DFT results

When As1 Ge2 P3 Zn2 (space group C2) is calculated with r2SCAN with HSE06 band edges, the p-type pinning energy E_pin(p) − E_VBM is -0.20 eV and the n-type doping limit below the CBM is 0.49 eV.
When CdIn4P4Se (space group R3m) is calculated with r2SCAN+rVV10 with HSE06 band edges, the p-type pinning energy E_pin(p) − E_VBM is 0.47 eV and the n-type doping limit below the CBM is -0.11 eV.
We ran r2SCAN with HSE06 band edges on reidite (ZrSiO4) (space group I41/a) (remark: only lower bounds) and found that its p-type pinning energy E_pin(p) − E_VBM is 1.24 eV and its n-type doping limit below the CBM is 0.40 eV.
We ran r2SCAN+rVV10 with HSE06 band edges on rocksalt BaTe and found that its p-type pinning energy E_pin(p) − E_VBM is -0.45 eV and its n-type doping limit below the CBM is -1.51 eV.
We ran r2SCAN with HSE06 band edges on Mg2 O4 Si1 (space group P-3m1) (remark: only lower bounds) and found that its p-type pinning energy E_pin(p) − E_VBM is 1.31 eV.
We ran r2SCAN+rVV10 with HSE06 band edges on Cd1 Hg1 Se1 Te1 (space group R3m) and found that its p-type pinning energy E_pin(p) − E_VBM is -0.40 eV and its n-type doping limit below the CBM is -0.44 eV.
When Ag1 Cu1 Hg1 Se4 Si1 (space group I-4) is calculated with r2SCAN with HSE06 band edges (remark: only lower bounds), the p-type pinning energy E_pin(p) − E_VBM is 0.46 eV and the n-type doping limit below the CBM is 0.07 eV.
When Cs2 H12 N6 Sn1 (space group P-3) is calculated with r2SCAN+rVV10 with HSE06 band edges (remark: only lower bounds), the p-type pinning energy E_pin(p) − E_VBM is 1.89 eV.
When FeAl3 (space group P42/mnm) is calculated with r2SCAN with HSE06 band edges, the p-type pinning energy E_pin(p) − E_VBM is -0.32 eV and the n-type doping limit below the CBM is -0.69 eV.
When alpha-NaFeO2-type SrHfN2 (space group R-3m) is calculated with r2SCAN with HSE06 band edges, the p-type pinning energy E_pin(p) − E_VBM is 0.38 eV and the n-type doping limit below the CBM is -1.04 eV.
We ran r2SCAN with HSE06 band edges on inverse spinel Zn2SnO4 (space group Imma) and found that its p-type pinning energy E_pin(p) − E_VBM is 1.26 eV and its n-type doping limit below the CBM is -0.67 eV.
We ran r2SCAN with HSE06 band edges on MgCd3O4 (space group Pmmm) and found that its p-type pinning energy E_pin(p) − E_VBM is 0.46 eV and its n-type doping limit below the CBM is -1.01 eV.
We ran r2SCAN with HSE06 band edges on F6 Li1 Sb1 (space group R-3) (remark: only lower bounds) and found that its p-type pinning energy E_pin(p) − E_VBM is 0.73 eV.
When Hg1 Rh2 Se4 (space group Fd-3m) is calculated with r2SCAN with HSE06 band edges, the p-type pinning energy E_pin(p) − E_VBM is -0.05 eV and the n-type doping limit below the CBM is -0.15 eV.
We ran r2SCAN with HSE06 band edges on I1 Li2 O6 Sc1 (space group R3) (remark: only lower bounds) and found that its p-type pinning energy E_pin(p) − E_VBM is 1.77 eV and its n-type doping limit below the CBM is 1.58 eV.
We ran r2SCAN with HSE06 band edges on wurtsalt ZnZrN₂ and found that its p-type pinning energy E_pin(p) − E_VBM is 1.18 eV and its n-type doping limit below the CBM is 0.92 eV.